Calculated properties

vdW-DF predicts that Zn₅Se₃Te₂ [R3m] has a directionally averaged hole effective mass (harmonic mean) of 0.258 mₑ.
PET-OMAD-S (machine-learned potential) gives Ta₂RuN₃ [P6̄2m] a bulk modulus B0 of 320 GPa.
r2SCAN+D3(BJ)+SOC gives a (112̄0)-oriented YScAu₂Ge₂ surface [P3m1] (film thickness 6.5 Å) an average DOS within approximately ±0.2 eV of the Fermi level of 0.359 states/eV per atom.
DFT-LDA predicts that Mg₂HgSe₃ [Cc] has a directionally averaged hole effective mass (harmonic mean) of 0.330 mₑ.
HSE06 hybrid DFT predicts that RbGeO₆I [P312] has a length of lattice vector a of 5.027 Å and a c of 6.463 Å.
HSE06 hybrid DFT predicts that a (110)-oriented KO surface [Cmce] (film thickness 4.8 Å) has a calculated Eg (direct) of 2.262 eV.
r2SCAN meta-GGA predicts that S_Se (site 5 of 5) in Zr₄SnSe₅Te₅ [P3m1] (1/20 substitution) has an average DOS within approximately ±0.4 eV of the Fermi level of 0.200 states/eV per atom.
r2SCAN meta-GGA predicts that Ti₄Fe₄CoIr₃In₄ [P4̄3m] (remark: doubtful) has a V/N of 15.2 Å³/atom.
rVV10 gives FeTa2S6 [C2/m] a ΔEf of -0.92 eV atom⁻¹.
In the lab, bulk MnO2 (α, I4/m) shows a band gap of 1.3 eV. HISS predicts that a (110)-oriented MnO₂ surface [I4/m] (film thickness 20.6 Å) (remark: not the ground state) has a calculated energy band gap of 2.39 eV.
N12 predicts that Fr₃Cu₂AgSb₂ [C2/m] has a directionally averaged hole effective mass (harmonic mean) of 0.662 mₑ, a G_VRH of 6.16 GPa, an E_VRH of 16.30 GPa, an isotropic Poisson ratio (VRH) of 0.323, an isotropic aggregate VP of 1.900 km s⁻¹ and a transverse sound velocity vt of the polycrystalline aggregate of 0.972 km s⁻¹.
DFT (PBEsol) predicts that HfMoO₅ [C2/c] (remark: doubtful: it relaxed to a cell whose proportions differ from the given one's by over 8%) has an electron band mass of 1.03 mₑ.
vdW-DF-cx predicts that N_Se (next to 2 Pd and 1 Sn) in PdSnSe₄ [C2/m] (1/24 substitution) (remark: doubtful: it includes the strain energy of another functional's geometry) has a substitution energy E_sub of 2.92 eV.
HSE06 hybrid DFT gives Al substituting for B (6-fold site) in FeB4 [Pnnm] (1 in 32) an average DOS within approximately ±0.4 eV of the Fermi level of 0.152 states/eV per atom.
rVV10 predicts that Sb_Te (site 1 of 4) in VTe₂ [P6̄m2] (with 4.17% antimony) has an average DOS within approximately ±0.4 eV of the Fermi level of 0.658 states/eV per atom, a spin polarisation in the vicinity of the Fermi level of -10.52 %, a cell spin magnetic moment of 11.35 μB and a largest single-site spin moment (m_max) of 1.097 μB.
r2SCAN meta-GGA gives a (112̄0)-oriented CdZn₃Se₂Te₂ surface [R3m] (film thickness 4.2 Å) a calculated Eg (direct) of 2.660 eV.
r2SCAN meta-GGA predicts that Cu_Zn in AgZn₂Ga [P4/mmm] (1/16 substitution) (remark: doubtful) has a substitution energy E_sub of -0.19 eV.
OFR2 predicts that Cᵢ[0] in MgPt₂Ga [P6₃/mmc] (supercell size: 32 atoms, reference: pure elements) (remark: doubtful: it includes the strain energy of another functional's geometry) has a formation enthalpy of 2.46 eV.
BLYP predicts that A15 V₃Ge has an average DOS within approximately ±0.4 eV of the Fermi level of 1.328 states/eV per atom.
r2SCAN meta-GGA predicts that a (110)-oriented Mg₂AuAg surface [Fm3̄m] (film thickness 18.5 Å) has an E_vac − EF of 4.12 eV.
HSE06 hybrid DFT gives V_O[0] (next to 2 Ga and 2 Mg) in Mg₂Ga₃AlO₈ [C2/m] (supercell size: 28 atoms, reference: pure elements) (remark: doubtful: it includes the strain energy of another functional's geometry) a formation enthalpy of 5.30 eV.
HSE06 hybrid DFT gives V₃Al [Pm3̄n] an average DOS within approximately ±0.4 eV of the Fermi level of 0.707 states/eV per atom, a spin polarisation in the vicinity of the Fermi level of -44.52 % and a largest single-site spin moment (m_max) of 0.556 μB.
r2SCAN+SOC predicts that Ta_V (site 1 of 3) in V₁₀Ga₆C [P3̄1m] (1/20 substitution) has an average DOS within approximately ±0.4 eV of the Fermi level of 0.683 states/eV per atom.
r2SCAN meta-GGA gives a (110)-oriented Hf₂NbCN₂ surface [I4mm] (film thickness 9.0 Å) an E_vac − EF of 2.68 eV.
DFT (PBEsol) gives a (110)-oriented CaYPt₂ surface [Fm3̄m] (film thickness 9.7 Å) (remark: doubtful) an average DOS within approximately ±0.2 eV of the Fermi level of 0.444 states/eV per atom.
r2SCAN meta-GGA predicts that the (110) surface of FeCo2Ga [Fm-3m] (4.0 Å film) has a total magnetic moment per atom of 1.50 μ_B/atom.
r2SCAN+SOC predicts that Sn substituting for Si in monoclinic Cu2SiS3 [Cc] (1 in 6) (remark: doubtful: it includes the strain energy of another functional's geometry) has a substitution energy E_sub of 0.96 eV.
DFT (PBEsol) predicts that Cd substituting for Ga in perovskite YGaO3 [Pnma] (1 in 8) has a cell spin magnetic moment of 1 μB and a largest single-site spin moment (m_max) of 0.174 μB.
PET-OMat-S+D3(BJ) (machine-learned potential) gives V_Ta[0] (site 1 of 2) in TaTe₃ [P2₁/m] (32-atom supercell, Ta-rich conditions) a formation enthalpy of 2.11 eV.
HSEsol gives Ba_La[0] in Ba₃LaAg₄ [P4/mmm] (32-atom supercell) an average DOS within approximately ±0.4 eV of the Fermi level of 0.733 states/eV per atom.
rev-vdW-DF2 predicts that the (101) surface of La3W2N6 [I4/mmm] (11.7 Å film) has a calculated energy band gap of 0.00 eV.
r2SCAN+D3(BJ) predicts that Cu_Si in orthorhombic SiSe₂ (1/12 substitution) has a length of lattice vector a of 5.931 Å, a b-axis length of 9.465 Å, a c of 5.906 Å, a ⟨dNN⟩ (dopant site, 4-fold coordination) of 2.323 Å and an atomic volume change ΔΩ/Ω0 of -1.447 %.